{"formula": "AlPd₃", "sg": "#140", "case": "point defect Ge_Al, substituted fraction x = 1/8", "xc": "DFT-r2SCAN", "ΔE_sub [eV]": 0.9}
{"formula": "Al₂Nb₃C", "sg": "#213", "case": "point defect F_C, substituted fraction x = 1/4", "xc": "DFT-r2SCAN", "ΔE_sub [eV]": -0.6}
{"formula": "Ni₇Pt₃Fe₄", "sg": "#123", "case": "point defect Mn_Ni (site 1 of 4), dopant: Mn, 14.3%", "xc": "DFT-r2SCAN", "mean density of states in a window of roughly ±0.4 eV centred on EF [states/eV per atom]": 0.793, "degree of spin polarisation around EF [%]": -48.62, "total magnetization of the cell [μ_B]": 20.58, "largest local magnetic moment (spin contribution) [μ_B]": 3.743}
{"formula": "BaY2O4", "sg": "Cmcm", "case": "La substituting for Ba, 1 in 4", "xc": "DFT-PBEsol", "ΔE_sub [eV]": -0.3}
{"formula": "Li3PTe4", "sg": "Pmn21", "xc": "PET-OMat-S (machine-learned potential)", "mean atomic volume [Å^3/atom]": 30}
{"formula": "YZrN2", "sg": "P4/mmm", "case": "Ti substituting for Y, 1 in 8", "xc": "r2SCAN+SOC", "ΔE_sub [eV]": 0.5}
{"formula": "Rb2KAu3Bi2", "sg": "R-3m", "xc": "DFT-HSE06", "theoretical largest energy gap near the Fermi level [eV]": 1.482, "theoretical occupied-unoccupied gap [eV]": 1.482}
{"formula": "Zn₂Ag₂MgSr (112̄0)", "sg": "#164", "case": "slab thickness = 4.5 Å", "xc": "DFT-PBEsol", "workfunction [eV]": 3.7}
{"formula": "YSeO₃F (010)", "sg": "#11", "case": "slab thickness = 14.0 Å", "xc": "DFT-HSE06", "mean NN distance [Å]": 1.861, "distance between the top and bottom atomic planes of the slab [Å]": 12.81, "minimum atomic pair distance r_min [Å]": 1.660}
{"formula": "AlHg₂AgS₄ (100)", "sg": "#121", "case": "slab thickness = 14.4 Å", "xc": "DFT (LDA)", "theoretical smallest valence-to-conduction band gap at the same k-point [eV]": 0.952}
{"formula": "Ti5Co6Zn", "sg": "Immm", "xc": "PET-OMat-S (machine-learned potential)", "mean atomic volume [Å^3/atom]": 13}
{"formula": "Pd₄Pt₄Fe (110)", "sg": "#139", "case": "slab thickness = 11.6 Å", "xc": "DFT-PBEsol", "mean density of states in a window of roughly ±0.2 eV centred on EF [states/eV per atom]": 1.101, "degree of spin polarisation around EF [%]": -4.44, "largest local magnetic moment (spin contribution) [μ_B]": 3.289}
{"formula": "GaIn₅P₆", "sg": "#8", "case": "point defect Vac_In× (site 4 of 5), supercell size: 36 atoms", "xc": "DFT-r2SCAN", "remark": "doubtful: the moment doesn't fit the electron count, so bands are partly filled on this k-mesh", "theoretical largest energy gap near the Fermi level [eV]": 0.617, "theoretical occupied-unoccupied gap [eV]": 0.000}
{"formula": "InCaSrN", "sg": "#63", "xc": "BLYP", "remark": "doubtful: it includes the strain energy of another functional's geometry", "ΔEf [eV atom⁻¹]": -0.7}
{"formula": "MnPt2Ni9", "case": "(0001) film, about 12 Å thick ({111} on the underlying cubic axes), with Fe for the outermost Ni", "xc": "DFT-PBEsol", "magnetic moment per atom [μB/atom]": 1.3}
{"formula": "Hg₃BeS₄", "sg": "#121", "xc": "PET-OMat-S (machine-learned potential)", "mean atomic volume [Å^3/atom]": 23}